Relaxed structures from a DFT study of interstitial Ni at the Ga core of the perfect 60° dislocation in GaAs (F-43m)

They can include metastable forms and reference structures, such as a clean host or a free molecule. Learned potentials proposed many of the starting structures, and made any amorphous part.

The defect in the dipole's cell (As288Ga288Ni, charge -1, net moment 1 μB), relaxed in r2SCAN:
577
Lattice="18.9511 -19.7375 -0.8986 22.6495 19.7375 0.508 0 0 16.0337" pbc="T T T"
As 24.835 -0.421 -0.181
Ga 27.071 0.497 -0.211
As 23.015 -3.704 0.018
Ga 18.33 -2.881 -0.001
Ga 25.322 -2.86 0.031
Ga 23.179 -6.167 0.143
As 16.095 -3.756 0.083
As 20.653 -16.859 0.198
Ga 23.03 -16.025 0.198
As 23.192 -13.558 0.23
Ga 25.555 -12.764 0.248
As 25.606 -10.274 0.229
Ga 20.928 -9.45 0.219
As 20.872 -6.989 0.161
As 27.952 -6.917 0.211
Ga 16.262 -6.196 0.219
As 30.323 -3.433 0.206
Ga 16.143 -16.026 0.259
As 16.284 -13.573 0.317
Ga 18.586 -12.737 0.258
As 18.625 -10.282 0.261
Ga 27.951 -9.434 0.271
Ga 30.294 -5.984 0.276
Ga 14.063 -9.485 0.38
As 14.006 -7.062 0.384
Ga 11.641 -3.022 0.411
As 11.135 -0.647 0.382
As 11.78 -10.297 0.503
Ga 32.86 -2.769 0.462
Ga 9.47 -6.373 0.614
As 33.596 -0.362 0.634
As 40.451 -0.439 0.632
As 7.158 -7.055 0.718
As 9.467 -3.99 0.738
Ga 36.004 0.483 0.655
Ni 31.235 0.888 0.652
As 36.479 2.903 0.828
Ga 5.168 -2.859 0.868
Ga 1.214 0.441 1.028
Ga 32.123 3.931 0.986
As 32.125 6.332 1.049
Ga 34.434 7.031 0.953
As 5.709 -0.442 1.064
Ga 8.134 0.329 1.062
As 8.823 2.743 1.134
As 29.971 2.885 1.119
Ga 27.558 7.073 1.246
Ga 29.81 10.274 1.157
Ga 11.356 3.452 1.266
As 11.314 6.004 1.251
Ga 13.65 6.926 1.329
As 13.654 9.448 1.276
As 27.517 9.493 1.258
Ga 16.001 10.269 1.344
As 16.062 12.756 1.34
Ga 25.329 13.585 1.334
Ga 25.461 3.722 1.445
As 18.403 6.151 1.411
As 25.312 6.174 1.361
Ga 20.711 6.979 1.409
As 20.667 9.442 1.374
Ga 22.973 10.277 1.35
As 23.025 12.735 1.373
Ga 18.422 13.553 1.384
As 18.627 16.017 1.434
As 25.501 16.038 1.41
Ga 21.002 16.863 1.448
As 14.441 -0.545 1.546
As 16.25 2.835 1.468
As 23.211 2.861 1.523
Ga 18.554 3.685 1.501
Ga 16.67 0.385 1.673
As 21.34 -0.444 1.758
Ga 23.592 0.418 1.757
As 28.277 -0.355 1.872
As 19.511 -3.719 2.025
Ga 21.787 -2.884 1.991
As 26.59 -3.664 2.077
Ga 14.927 -2.932 2.07
Ga 28.926 -2.753 2.142
As 17.217 -16.881 2.248
Ga 19.547 -16.023 2.213
Ga 22.041 -12.735 2.236
As 22.09 -10.271 2.226
Ga 24.419 -9.454 2.224
As 17.416 -7.014 2.224
As 24.38 -6.982 2.163
Ga 19.693 -6.173 2.157
Ga 26.705 -6.137 2.192
As 19.714 -13.564 2.255
Ga 15.185 -12.725 2.337
As 29.116 -10.314 2.295
Ga 17.482 -9.459 2.27
As 31.47 -6.879 2.311
As 15.199 -10.292 2.368
Ga 12.863 -6.271 2.406
Ga 33.852 -6.124 2.438
As 12.745 -3.857 2.394
Ga 10.629 -9.532 2.53
As 34.022 -3.644 2.471
Ga 36.46 -2.861 2.54
As 10.607 -7.132 2.59
As 37.032 -0.438 2.64
Ga 39.394 0.42 2.648
Ga 6.07 -6.212 2.747
Ga 32.76 0.75 2.662
As 6.155 -3.779 2.847
Ga 8.457 -3.097 2.785
Ga 30.302 0.545 2.843
Ga 35.469 3.804 2.866
As 35.545 6.223 2.937
As 2.275 -0.417 3.033
As 33.176 3.124 2.986
As 9.046 -0.73 3.089
Ga 4.652 0.435 3.067
As 5.208 2.863 3.099
Ga 7.655 3.621 3.133
Ga 30.977 7.09 3.072
As 30.957 9.497 3.135
Ga 28.815 3.794 3.155
As 7.76 6.113 3.159
As 28.717 6.233 3.189
Ga 10.139 6.894 3.234
As 12.667 2.705 3.31
As 24.111 9.45 3.346
Ga 12.484 10.328 3.26
Ga 26.392 10.301 3.278
As 26.422 12.738 3.323
Ga 13.144 0.234 3.429
As 26.613 2.856 3.435
Ga 14.987 3.637 3.429
As 14.877 6.124 3.357
As 21.881 6.156 3.419
Ga 17.206 6.966 3.401
Ga 24.164 6.998 3.365
As 17.177 9.443 3.359
Ga 19.508 10.262 3.378
As 19.569 12.729 3.389
Ga 21.899 13.562 3.386
As 22.096 16.021 3.447
Ga 24.432 16.887 3.43
As 19.763 2.857 3.532
Ga 22.04 3.698 3.51
As 17.89 -0.447 3.727
Ga 20.15 0.409 3.727
As 24.735 -0.457 3.81
Ga 26.967 0.403 3.789
As 22.995 -3.724 4.026
Ga 18.33 -2.882 4.009
Ga 25.297 -2.88 4.035
As 16.094 -3.756 4.093
As 20.653 -16.861 4.21
Ga 23.03 -16.026 4.209
As 23.192 -13.558 4.24
As 25.607 -10.272 4.238
Ga 20.921 -9.458 4.228
As 20.863 -7 4.17
As 27.956 -6.912 4.218
Ga 16.262 -6.196 4.228
Ga 23.168 -6.182 4.152
As 30.339 -3.406 4.203
Ga 16.128 -16.038 4.265
As 16.277 -13.584 4.325
Ga 25.555 -12.763 4.258
Ga 18.579 -12.744 4.267
As 18.619 -10.29 4.27
Ga 27.953 -9.429 4.28
Ga 30.297 -5.962 4.285
Ga 14.064 -9.482 4.388
As 14.007 -7.06 4.393
Ga 11.641 -3.023 4.419
As 11.135 -0.648 4.389
As 11.78 -10.288 4.512
Ga 32.912 -2.712 4.463
Ga 9.469 -6.376 4.622
As 7.157 -7.06 4.724
As 9.467 -3.992 4.746
As 40.441 -0.438 4.658
As 33.623 -0.32 4.651
Ga 35.986 0.426 4.657
As 36.476 2.86 4.832
Ga 5.167 -2.86 4.877
Ga 1.207 0.44 5.046
Ga 32.107 3.976 5.036
Ga 34.435 7.044 4.962
As 5.708 -0.443 5.074
Ga 8.133 0.329 5.071
As 8.823 2.743 5.143
As 32.122 6.364 5.06
As 29.861 3.167 5.221
Ga 27.576 7.033 5.223
Ga 29.81 10.267 5.162
Ga 11.358 3.452 5.274
As 11.315 6.005 5.259
Ga 13.651 6.927 5.337
As 13.655 9.449 5.284
As 27.525 9.464 5.252
Ga 25.33 13.583 5.344
Ga 30.294 0.78 5.358
Ga 25.463 3.721 5.417
As 18.405 6.151 5.421
As 25.316 6.171 5.361
Ga 20.713 6.979 5.418
As 20.668 9.442 5.384
Ga 16 10.275 5.354
Ga 22.974 10.276 5.358
As 23.025 12.734 5.382
As 16.06 12.763 5.352
Ga 18.42 13.559 5.394
As 18.619 16.024 5.449
As 25.501 16.037 5.42
As 16.252 2.835 5.478
As 23.215 2.856 5.528
Ga 18.556 3.685 5.511
Ga 20.995 16.864 5.461
As 14.442 -0.544 5.555
Ga 16.671 0.385 5.685
As 21.337 -0.445 5.782
As 28.22 -0.331 5.842
Ga 23.59 0.413 5.782
As 19.509 -3.722 6.036
Ga 21.784 -2.886 6.001
As 26.591 -3.657 6.078
Ga 14.928 -2.931 6.079
Ga 28.92 -2.715 6.119
Ga 19.541 -16.025 6.221
Ga 22.039 -12.736 6.244
As 22.09 -10.271 6.234
Ga 24.419 -9.454 6.232
As 17.412 -7.02 6.233
As 24.381 -6.981 6.171
Ga 19.69 -6.176 6.167
Ga 26.706 -6.129 6.196
As 17.208 -16.885 6.255
As 19.71 -13.567 6.263
Ga 15.168 -12.742 6.342
As 29.117 -10.313 6.302
Ga 17.475 -9.467 6.279
As 31.471 -6.876 6.315
As 15.192 -10.305 6.375
Ga 12.865 -6.268 6.415
Ga 33.85 -6.109 6.449
As 12.746 -3.855 6.403
Ga 10.633 -9.524 6.54
As 34.011 -3.627 6.493
As 10.609 -7.125 6.6
Ga 36.448 -2.859 6.561
Ga 32.405 0.679 6.59
As 36.997 -0.435 6.675
Ga 39.367 0.418 6.674
Ga 6.071 -6.215 6.753
Ga 8.458 -3.098 6.792
Ga 35.424 3.762 6.845
As 6.156 -3.782 6.854
As 35.528 6.192 6.936
As 2.274 -0.418 7.046
As 33.143 3.018 6.965
As 9.048 -0.73 7.096
Ga 4.651 0.435 7.077
As 5.209 2.862 7.109
Ga 7.656 3.621 7.142
Ga 30.984 7.111 7.093
As 30.96 9.514 7.149
Ga 28.739 3.92 7.226
As 7.761 6.113 7.168
As 28.701 6.325 7.249
Ga 10.139 6.895 7.242
As 12.668 2.706 7.318
Ga 12.485 10.33 7.266
Ga 26.401 10.283 7.278
As 26.426 12.725 7.326
Ga 13.145 0.235 7.438
Ga 14.989 3.638 7.438
As 14.878 6.125 7.366
As 21.886 6.156 7.427
Ga 17.207 6.967 7.41
Ga 24.17 6.994 7.371
As 17.178 9.446 7.368
As 24.114 9.446 7.353
Ga 19.508 10.264 7.386
As 19.568 12.731 7.398
Ga 21.898 13.562 7.395
Ga 24.43 16.887 7.439
As 19.769 2.857 7.542
As 26.581 2.918 7.459
Ga 22.048 3.699 7.517
As 22.094 16.021 7.457
As 17.889 -0.447 7.741
Ga 20.148 0.408 7.745
As 24.809 -0.425 7.824
Ga 27.034 0.506 7.772
As 23.009 -3.708 8.035
Ga 18.33 -2.882 8.019
Ga 25.313 -2.861 8.037
As 16.095 -3.757 8.102
As 20.652 -16.862 8.216
Ga 23.03 -16.026 8.216
As 23.191 -13.559 8.247
As 25.606 -10.273 8.246
Ga 20.923 -9.454 8.235
As 20.868 -6.994 8.179
As 27.953 -6.915 8.223
Ga 16.262 -6.198 8.237
Ga 23.175 -6.17 8.158
As 30.323 -3.421 8.193
Ga 16.112 -16.042 8.265
As 16.27 -13.586 8.331
Ga 25.555 -12.764 8.266
Ga 18.574 -12.745 8.273
As 18.619 -10.289 8.277
Ga 27.951 -9.432 8.287
Ga 30.293 -5.971 8.285
Ga 14.063 -9.486 8.395
As 14.007 -7.063 8.401
Ga 11.642 -3.021 8.428
As 11.136 -0.647 8.397
As 11.781 -10.296 8.519
Ga 32.862 -2.711 8.482
Ga 9.47 -6.372 8.631
As 33.435 -0.282 8.615
As 7.159 -7.053 8.736
As 40.433 -0.44 8.67
Ga 35.862 0.442 8.651
As 9.468 -3.989 8.755
As 36.45 2.861 8.827
Ga 5.168 -2.861 8.884
Ga 32.136 3.948 8.996
Ga 34.437 7.034 8.962
As 5.712 -0.444 9.081
Ga 8.136 0.329 9.078
Ga 1.203 0.44 9.057
As 32.128 6.343 9.064
As 8.824 2.743 9.151
As 29.888 3.136 9.198
Ga 29.811 10.276 9.176
Ga 11.358 3.453 9.282
As 11.315 6.005 9.267
Ga 13.651 6.928 9.345
Ga 27.561 7.074 9.276
As 13.654 9.451 9.291
As 27.519 9.494 9.282
Ga 25.332 13.578 9.347
As 18.406 6.152 9.428
As 25.312 6.186 9.383
Ga 20.715 6.979 9.425
As 20.669 9.441 9.391
Ga 15.999 10.277 9.362
Ga 22.976 10.274 9.364
As 23.027 12.732 9.388
As 16.059 12.766 9.359
Ga 18.42 13.559 9.405
As 25.503 16.033 9.425
As 16.253 2.836 9.486
As 23.21 2.86 9.547
Ga 18.559 3.685 9.519
Ga 25.447 3.74 9.457
As 18.617 16.023 9.461
Ga 20.992 16.862 9.471
As 14.442 -0.543 9.565
Ga 16.67 0.386 9.696
As 21.36 -0.439 9.79
As 28.257 -0.353 9.829
Ga 23.62 0.42 9.786
As 19.516 -3.716 10.044
Ga 21.792 -2.88 10.01
Ga 30.249 0.914 10.049
As 26.6 -3.651 10.086
Ga 14.928 -2.93 10.088
Ga 28.947 -2.759 10.136
Ga 19.539 -16.024 10.224
As 22.091 -10.268 10.241
Ga 24.421 -9.45 10.239
As 17.417 -7.015 10.241
As 24.385 -6.975 10.178
Ga 19.694 -6.171 10.175
Ga 26.712 -6.129 10.203
As 17.203 -16.885 10.253
As 19.709 -13.565 10.269
Ga 22.039 -12.734 10.251
As 29.116 -10.313 10.31
Ga 17.48 -9.461 10.287
As 31.469 -6.878 10.32
Ga 15.177 -12.733 10.351
As 15.196 -10.298 10.384
Ga 12.866 -6.268 10.423
As 12.747 -3.855 10.411
Ga 10.635 -9.526 10.546
Ga 33.847 -6.11 10.456
As 34.001 -3.623 10.496
As 10.61 -7.127 10.607
Ga 36.438 -2.856 10.567
As 36.936 -0.422 10.658
Ga 39.334 0.42 10.669
Ga 32.55 0.726 10.708
Ga 6.072 -6.211 10.764
Ga 8.459 -3.096 10.802
As 6.157 -3.779 10.864
Ga 35.457 3.784 10.854
As 35.537 6.207 10.946
As 2.28 -0.421 11.049
As 33.171 3.074 10.975
As 9.048 -0.729 11.105
Ga 4.656 0.434 11.084
As 5.209 2.862 11.116
Ga 7.656 3.621 11.15
Ga 30.996 7.104 11.096
As 7.761 6.113 11.176
Ga 10.139 6.895 11.25
As 30.963 9.508 11.155
As 12.667 2.706 11.326
Ga 28.783 3.883 11.253
As 28.72 6.297 11.262
Ga 12.485 10.329 11.274
Ga 26.391 10.305 11.299
As 26.423 12.741 11.341
Ga 13.142 0.235 11.446
Ga 14.987 3.638 11.445
As 14.877 6.125 11.373
As 21.882 6.158 11.439
Ga 17.206 6.967 11.416
Ga 24.162 7.003 11.389
As 17.178 9.444 11.373
As 24.111 9.453 11.366
Ga 19.509 10.262 11.394
As 19.57 12.728 11.405
Ga 21.9 13.559 11.402
Ga 24.433 16.884 11.445
As 26.605 2.915 11.473
Ga 22.045 3.701 11.534
As 22.097 16.018 11.463
As 19.767 2.858 11.553
As 17.896 -0.444 11.747
As 24.842 -0.424 11.836
Ga 20.158 0.411 11.75
Ga 27.073 0.506 11.805
As 23.017 -3.703 12.044
Ga 18.333 -2.879 12.026
As 16.097 -3.754 12.109
Ga 25.325 -2.861 12.052
As 20.648 -16.86 12.221
Ga 23.028 -16.026 12.222
Ga 20.927 -9.45 12.244
As 20.873 -6.989 12.187
As 27.952 -6.916 12.233
Ga 16.264 -6.195 12.244
Ga 23.18 -6.166 12.167
As 30.32 -3.435 12.221
Ga 16.136 -16.036 12.272
As 16.279 -13.58 12.34
As 23.19 -13.558 12.254
Ga 25.554 -12.764 12.273
Ga 18.581 -12.74 12.281
As 18.624 -10.284 12.286
As 25.605 -10.273 12.254
Ga 27.951 -9.434 12.296
Ga 30.294 -5.988 12.298
Ga 14.065 -9.482 12.403
As 14.008 -7.06 12.409
Ga 11.641 -3.022 12.436
As 11.135 -0.647 12.407
As 11.782 -10.291 12.527
Ga 32.848 -2.757 12.501
Ga 9.471 -6.374 12.639
As 7.159 -7.055 12.743
As 40.431 -0.437 12.656
As 33.471 -0.324 12.684
Ga 35.905 0.45 12.69
As 9.467 -3.99 12.763
As 36.477 2.87 12.834
Ga 5.17 -2.859 12.893
Ga 32.137 3.955 13.016
Ga 34.439 7.039 12.972
As 5.714 -0.443 13.089
Ga 8.138 0.329 13.087
Ga 1.203 0.44 13.052
As 32.129 6.348 13.078
As 8.825 2.743 13.159
As 29.927 3.059 13.24
Ga 29.813 10.273 13.182
Ga 11.358 3.453 13.291
As 11.315 6.004 13.275
Ga 27.565 7.068 13.276
As 13.654 9.449 13.299
As 27.521 9.49 13.285
As 18.402 6.152 13.436
As 25.315 6.183 13.39
Ga 13.65 6.927 13.353
Ga 20.71 6.98 13.435
As 20.667 9.441 13.4
Ga 16 10.273 13.367
Ga 22.972 10.276 13.376
As 23.026 12.734 13.398
As 16.06 12.76 13.362
Ga 18.421 13.558 13.41
Ga 25.329 13.587 13.36
As 25.503 16.038 13.435
As 16.249 2.836 13.494
Ga 18.553 3.686 13.527
Ga 25.465 3.736 13.479
As 18.617 16.024 13.461
Ga 20.994 16.862 13.475
As 14.44 -0.544 13.571
As 23.222 2.861 13.555
Ga 16.668 0.386 13.699
As 21.371 -0.436 13.794
Ga 23.634 0.422 13.797
As 28.311 -0.335 13.873
Ga 21.795 -2.877 14.018
As 19.519 -3.713 14.052
As 26.607 -3.645 14.101
Ga 14.928 -2.93 14.095
Ga 19.544 -16.022 14.235
Ga 24.423 -9.448 14.248
As 17.42 -7.009 14.249
As 24.388 -6.972 14.188
Ga 19.698 -6.167 14.183
Ga 26.715 -6.125 14.216
Ga 28.954 -2.749 14.169
As 17.209 -16.88 14.269
As 19.713 -13.563 14.279
Ga 22.042 -12.732 14.26
As 22.093 -10.266 14.25
As 29.116 -10.316 14.319
Ga 17.486 -9.454 14.295
As 31.469 -6.885 14.334
Ga 15.194 -12.716 14.36
As 15.204 -10.285 14.393
Ga 12.867 -6.267 14.431
As 12.746 -3.854 14.42
Ga 33.851 -6.129 14.463
As 34.011 -3.647 14.502
Ga 30.222 0.966 14.495
Ga 10.637 -9.524 14.556
As 10.611 -7.125 14.616
Ga 36.45 -2.864 14.575
As 36.995 -0.433 14.665
Ga 39.375 0.422 14.671
Ga 32.725 0.779 14.731
Ga 6.071 -6.213 14.772
Ga 8.458 -3.098 14.81
As 6.156 -3.78 14.872
Ga 35.518 3.823 14.857
As 33.24 3.132 14.977
As 35.555 6.237 14.956
As 9.048 -0.73 15.114
As 2.278 -0.417 15.051
Ga 4.654 0.435 15.089
As 5.208 2.863 15.123
Ga 30.995 7.111 15.109
Ga 7.655 3.621 15.157
As 7.76 6.113 15.183
As 30.965 9.514 15.164
As 12.666 2.705 15.335
Ga 28.82 3.91 15.264
As 28.718 6.315 15.267
Ga 10.139 6.893 15.258
Ga 12.485 10.323 15.283
Ga 26.391 10.301 15.303
As 26.422 12.738 15.347
As 14.876 6.124 15.382
As 21.88 6.157 15.444
Ga 17.205 6.966 15.425
Ga 24.162 6.998 15.397
As 17.177 9.443 15.382
As 24.11 9.45 15.373
Ga 19.507 10.262 15.402
As 19.569 12.728 15.411
Ga 21.899 13.562 15.41
Ga 13.143 0.234 15.454
As 26.633 2.921 15.484
Ga 14.986 3.637 15.453
Ga 22.042 3.7 15.537
As 22.098 16.02 15.468
Ga 24.433 16.888 15.453
As 19.764 2.858 15.557
As 17.889 -0.447 15.749
Ga 20.148 0.409 15.748
